Simulation summary

crystal & case & method & effective coordination of Y atoms & average bond length of Y [Å] & effective coordination of Hf atoms & average bond length of Hf [Å] & effective coordination of Zr atoms & average bond length of Zr [Å] \\
\hline
Pca2₁ Hf0.5Zr0.5O2 with 3.12% Y on cation sites and 1.56% F on anion sites & stress-free, one quasi-random Zr16Hf15YO63F cell & r²SCAN+rVV10 & 6.9 & 2.246 & 6.8 & 2.133 & 6.7 & 2.146 \\